First-principles data

transition-state theory on ωB97M-V//r²SCAN+rVV10 run on hydroxylated monoclinic ZrO₂(1̄11) with 4.5 bridging OH nm⁻², reaction MoCl5 → MoCl4* + Cl*, cell footprint 1.33 nm², gas pressure set to 10 Pa (remark: r2SCAN+rVV10 missed its lab check on sticking probabilities; an unconfirmed saddle; includes a rearrangement of the surface; other bonds change too; the saddle may be that of another motion; with estimated vibrations) finished: Arrhenius activation energy of the reaction from the adsorbed state (250 °C) = 0.35 eV, log10 of the rate constant of the reaction from the adsorbed state in s⁻¹ (250 °C) = 9.5, log10 of the forward rate per site in s⁻¹, ignoring the reverse reaction (250 °C) = 4.1
scalar-relativistic PBE0 run on C + Ar system (two neutral atoms in free space), unrestricted formalism, lowest electronic state obtained (remark: unlike r2SCAN's) finished: net number of unpaired spins (0.1 Å apart) = 2
ωB97M-V//ωB97X-D3(BJ) run on gas-phase ion-pair formation e⁻ + InMeI → InI⁺ + CH3⁻ + e⁻ (remark: not checked against measurements) finished: thermochemical threshold energy at 0 K = 9.39 eV
RPBE ΔSCF on r²SCAN+rVV10 geometries run on TiN(111), with a full layer of O in the places of the next N, and H on one O in three, surface O atom (bonded to H and 3 Ti; donating an H bond to Br; level with the adsorbate-free surface's top heavy atom) beside reacted HBr (split into Br (with no bond to the surface) and H (on O)), coverage 1.08 per nm² (remark: its lab check passed, but had no case like this; an idealized termination; other products may be lower) finished: core-level O 1s binding energy (from the Fermi level, calibrated to one measured line) = 531.32 eV
ωB97X-D3(BJ) run on gaseous Ru(EtCp)Et(CO)2⁺, doublet, cation of: dicarbonyl(ethyl)(ethylcyclopentadienyl)ruthenium finished: shortest Ru-C distance (center to ligand) = 1.907 Å, longest Ru-C distance (center to ligand) = 2.267 Å, smallest C-Ru-C angle = 78 degrees, largest C-Ru-C angle = 101 degrees, smallest C-Ru-EtCp angle = 123 degrees, largest C-Ru-EtCp angle = 127 degrees
DFT-LDA run on parallel-stacked bilayer MoS₂ in AbA BcB registry, sites labeled bottom to top, uppercase for anions, external vertical field D/ε0, upward taken as positive, frozen geometry, potential in the vacuum above minus that below, external linear potential removed (remark: not checked against measurements) finished: electrostatic potential step at 2 V/nm = 1988.2 mV
RPBE on r²SCAN geometries run on orthorhombic nickel monosilicide (NiSi) [No. 62], Ga diffusion via vacancies, Si-substitutional, in a pair with V_Si, axes chosen so that c > a > b (remark: the same calculation in r2SCAN missed its lab check; an upper bound) finished: activation energy of diffusion at a fixed vacancy concentration = 1.41 eV
r²SCAN+rVV10 run on GaP(001)-(2×2):H, reaction As4(g) → As4* (adsorption of a growth species), one H on each dimer, 1.18 nm² cell (remark: not checked against measurements) finished: adsorption energy (negative if bound) = -0.55 eV
r2SCAN meta-GGA run on InAs (F-43m) with Cd replacing 3.12% of the In atoms (5.6×10²⁰ cm⁻³), non-SOC calculation, ordered array of charge-neutral dopants, undoped r2SCAN+rVV10 cell parameters (remark: the same calculation in HSE06 missed its lab check) finished: calculated change in the band gap (undoped host with as many holes in jellium) = 0.010 eV, rise of the absorption edge (undoped host with as many holes in jellium) = 0.405 eV, optical effective mass (undoped host with as many holes in jellium) = 0.476 m_e, unscreened plasma energy (undoped host with as many holes in jellium) = 1.27 eV
ωB97M(2)//PBE0-D3(BJ) run on gaseous [WCl5]2 (remark: a ground state's spin is unsure) finished: energy of the broken-symmetry singlet relative to the triplet = 0.8 kJ/mol
transition-state theory on r²SCAN+rVV10 run on glassy InGaZnO₄, one He atom, diffusion bottleneck of a single cell, in an Ga3Zn1O4 ring, centered 1.67 Å from the closest atom of the guest-free glass, closest contact d(He–O) = 2.05 Å (remark: not checked against measurements; a learned potential made the glass; uncertain by an order of magnitude or more; a real film may be far more permeable) finished: log10 of the permeability in mol/(m s Pa) (that cell's, dilute gas, 25 °C) = -37.7, log10 of the permeability in mol/(m s Pa) (that cell's, dilute gas, 200 °C) = -28.7, log10 of the permeability in mol/(m s Pa) (that cell's, dilute gas, 400 °C) = -24.2
DFT (PBEsol) run on oxygen diffusion along the coincidence-site-lattice interface between copper (111) and titanium-terminated TiN(111), 4:3 supercell match, relative rotation 30°, with the strain (-2.4% and -2.4%) applied to TiN (remark: the same calculation in r2SCAN missed its lab check; an idealized interface) finished: segregation energy from its most stable site in bulk Cu (negative if bound) = -3.05 eV
rev-vdW-DF2 run on the reaction Al(CH3)3Cl* + MoCl3* → Al(CH3)2Cl* + Mo(CH3)Cl3* on Mo(111) (remark: this method puts whole depositions too far uphill) finished: reaction energy (each species adsorbed separately) = -0.91 eV
rev-vdW-DF2 run on hydroxylated m-HfO₂(1̄11) surface (OH coverage: 2.3 nm⁻² terminal, 2.3 nm⁻² bridging), band of the O-H stretch of hydrogen-bonded OH bonded to two Hf (3 modes per cell), supercell cross-section 1.3 nm² finished: mean length of the stretching bonds = 1.012 Å
r²SCAN+rVV10 run on clean InAs(110), reaction Si (adatom) + In (top layer) → Si (top layer) + In (adatom) (an adatom's exchange into the top layer), 1.57 nm² cell finished: zero-point correction to the activation barrier = -0.01 eV, zero-point correction to the reaction energy = 0.01 eV
transition-state theory on rev-vdW-DF2//r²SCAN+rVV10 run on amorphous SiO₂ with 4.1×10¹⁴ OH/cm², Si2H6 adsorbed, cell footprint 1.45 nm², gas pressure set to 10 Pa (remark: not checked against measurements; one patch of a glass that a learned potential made; the slab has a lower form) finished: log10 of the equilibrium fractional coverage by the intact molecule, ignoring reactions (250 °C) = -7.1
B2GP-PLYP-D3(BJ)//ωB97X-D3(BJ) run on the gas-phase dissociative ionization e⁻ + Cu(acac)(NCMe) → Cu(NCMe) + acac⁺ (rearranged) + 2 e⁻, NCMe: acetonitrile, acac: acetylacetonato (remark: not checked against measurements) finished: thermochemical threshold energy at 0 K = 12.68 eV
r²SCAN+rVV10 run on zincblende GaN containing compensating cation vacancies (4.17% of cation sites) and nitrogen vacancies (4.17% of nitrogen sites), relaxed lattice, Ga₄₆N₄₆ simulation cell finished: volume per cation site = 22.81 Å³
r²SCAN+rVV10 run on pseudomorphic Fe/Rh(111), 2 atomic layers thick (remark: the slab's magnetism may be an artefact) finished: work function = 4.67 eV, shortest distance from the first layer to substrate Rh = 2.57 Å, Bader charge per atom of the first layer = 0.28 e, magnitude of the top layer's Hirshfeld spin moment per atom = 3.04 μB, top layer's d-band centre relative to the Fermi level = -1.46 eV
CCSD(T)//ωB97X-D3(BJ) run on the gas-phase dissociative electron attachment e⁻ + WOCl → WO + Cl⁻ (remark: not checked against measurements; some of this molecule's thresholds have a large triples correction; a ground state's spin is unsure) finished: thermochemical threshold energy at 0 K = 0.84 eV
rev-vdW-DF2//r²SCAN+rVV10 run on bare tungsten(110), inhibitor layer of methoxytrimethylsilane (bound by SiMe3(OMe) → SiC4H11O* + ½ H2), simulation cell cross-section 1.48 nm² (remark: r2SCAN+rVV10 missed its lab check on layers' densities and losses) finished: reaction energy per added molecule (from 0 to 0.7 per nm²) = -1.11 eV, reaction energy per added molecule (from 0.7 to 1.3 per nm²) = -1.00 eV
HSE06 (relaxed in HSE06) run on F on O's site in amorphous In-Ga-Zn oxide (In:Ga:Zn = 3:2:1), at an O site originally bonded to Ga at 2.00 Å, In at 2.15 Å, In at 2.17 Å, In at 2.23 Å (remark: a learned potential made the glass; not checked against measurements; one site in one model) finished: reaction energy of filling the O vacancy (negative if favourable) (from ½F2, charge 0 when empty and +1 when filled, Fermi level at the conduction band minimum) = -4.77 eV, reaction energy of filling the O vacancy (negative if favourable) (from ½F2, charge +2 when empty and +1 when filled, Fermi level at the conduction band minimum) = -4.20 eV
r²SCAN+rVV10 run on wurtzite Al₀.₇₅Sc₀.₂₅N containing 2.08 at.% gadolinium relative to total cations, no applied stress, one quasirandom Al₃₅Sc₁₂GdN₄₈ supercell, single-domain homogeneous reversal by way of the h-BN-type structure finished: spontaneous polarization (half the charge switched along c) = 116.3 μC/cm², mean travel of the anions relative to the cations = 1.101 Å, effective charge of an anion over its travel = -3.00 e
transition-state theory on PBE0-D3(BJ) run on the gas-phase reaction V(NiPr2)4 → V(NHiPr)(NiPr2)3 + propene (remark: not checked against measurements) finished: log10 of the high-pressure rate constant in s⁻¹ (200 °C) = -18.8, log10 of the high-pressure rate constant in s⁻¹ (300 °C) = -13.2, log10 of the high-pressure rate constant in s⁻¹ (400 °C) = -9.3